According to scalar-relativistic r2SCAN, the Ru–Cs pair (neutral atoms, isolated) (lowest electronic state found, spin-unrestricted) has an expectation value of S² (2.4 Å apart) of 3.77.
According to scalar-relativistic r2SCAN, the K–Hg pair (neutral atoms, isolated) (lowest electronic state found, spin-unrestricted) has an expectation value of S² (0.7 Å apart) of 0.76, an expectation value of S² (0.8 Å apart) of 0.76, an expectation value of S² (0.9 Å apart) of 0.76, an expectation value of S² (1 Å apart) of 0.76, an expectation value of S² (1.1 Å apart) of 0.76 and an expectation value of S² (1.2 Å apart) of 0.76.
At the scalar-relativistic r2SCAN level, an isolated pair of neutral V and Zn atoms (lowest electronic state found, spin-unrestricted) shows an expectation value of S² (1.2 Å apart) of 8.76, an expectation value of S² (1.3 Å apart) of 8.76, an expectation value of S² (1.4 Å apart) of 8.76, an expectation value of S² (1.5 Å apart) of 8.77, an expectation value of S² (1.6 Å apart) of 8.78 and an expectation value of S² (1.8 Å apart) of 8.79.
According to scalar-relativistic r2SCAN, the Ge–Ag pair (neutral atoms, isolated) (lowest electronic state found, spin-unrestricted) has an expectation value of S² (1.3 Å apart) of 3.76, an expectation value of S² (1.4 Å apart) of 3.76, an expectation value of S² (1.5 Å apart) of 3.76, an expectation value of S² (1.6 Å apart) of 0.76, an expectation value of S² (1.8 Å apart) of 0.76 and an expectation value of S² (2 Å apart) of 0.76.
At the scalar-relativistic r2SCAN level, the Sn–Cs pair (neutral atoms, isolated) (lowest electronic state found, spin-unrestricted) shows an expectation value of S² (0.35 Å apart) of 3.75, an expectation value of S² (0.4 Å apart) of 1.45, an expectation value of S² (0.45 Å apart) of 0.75, an expectation value of S² (0.5 Å apart) of 0.75, an expectation value of S² (0.6 Å apart) of 3.77 and an expectation value of S² (0.7 Å apart) of 0.76.
At the scalar-relativistic r2SCAN level, the Ar–Cu pair (neutral atoms, isolated) (lowest electronic state found, spin-unrestricted) shows an expectation value of S² (0.2 Å apart) of 3.76, an expectation value of S² (0.25 Å apart) of 0.75, an expectation value of S² (0.3 Å apart) of 0.76, an expectation value of S² (0.35 Å apart) of 0.76, an expectation value of S² (0.4 Å apart) of 3.75 and an expectation value of S² (0.45 Å apart) of 3.75.
At the scalar-relativistic r2SCAN level, an isolated pair of neutral Y and In atoms (lowest electronic state found, spin-unrestricted) shows an expectation value of S² (0.3 Å apart) of 6.01, an expectation value of S² (0.35 Å apart) of 6.01, an expectation value of S² (0.4 Å apart) of 2.01, an expectation value of S² (0.45 Å apart) of 2.05, an expectation value of S² (0.5 Å apart) of 6.01 and an expectation value of S² (0.6 Å apart) of 6.01.
At the scalar-relativistic r2SCAN level, the Ti–In pair (neutral atoms, isolated) (lowest electronic state found, spin-unrestricted) shows an expectation value of S² (0.25 Å apart) of 1.29, an expectation value of S² (0.3 Å apart) of 0.75, an expectation value of S² (0.35 Å apart) of 3.75, an expectation value of S² (0.4 Å apart) of 3.75, an expectation value of S² (0.45 Å apart) of 3.76 and an expectation value of S² (0.5 Å apart) of 3.76.
At the scalar-relativistic r2SCAN level, the K–Sr pair (neutral atoms, isolated) (lowest electronic state found, spin-unrestricted) shows an expectation value of S² (0.6 Å apart) of 0.75, an expectation value of S² (0.7 Å apart) of 0.75, an expectation value of S² (0.8 Å apart) of 0.76, an expectation value of S² (0.9 Å apart) of 1.08, an expectation value of S² (1 Å apart) of 8.75 and an expectation value of S² (1.1 Å apart) of 3.79.
According to scalar-relativistic r2SCAN, the Co–Cd pair (neutral atoms, isolated) (lowest electronic state found, spin-unrestricted) has an expectation value of S² (1.3 Å apart) of 0.77, an expectation value of S² (1.4 Å apart) of 0.76, an expectation value of S² (1.5 Å apart) of 1.45, an expectation value of S² (1.6 Å apart) of 1.53, an expectation value of S² (1.8 Å apart) of 3.79 and an expectation value of S² (2 Å apart) of 3.79.
At the scalar-relativistic r2SCAN level, an isolated pair of neutral Cr and Se atoms (lowest electronic state found, spin-unrestricted) shows an expectation value of S² (0.6 Å apart) of 0.00, an expectation value of S² (0.7 Å apart) of 2.00, an expectation value of S² (0.8 Å apart) of 2.00, an expectation value of S² (0.9 Å apart) of 2.01, an expectation value of S² (1 Å apart) of 6.01 and an expectation value of S² (1.1 Å apart) of 12.01.
At the scalar-relativistic r2SCAN level, the Sr–La pair (neutral atoms, isolated) (lowest electronic state found, spin-unrestricted) shows an expectation value of S² (1.4 Å apart) of 8.76, an expectation value of S² (1.5 Å apart) of 8.76, an expectation value of S² (1.6 Å apart) of 3.76, an expectation value of S² (1.8 Å apart) of 3.77, an expectation value of S² (2 Å apart) of 3.78 and an expectation value of S² (2.2 Å apart) of 3.82.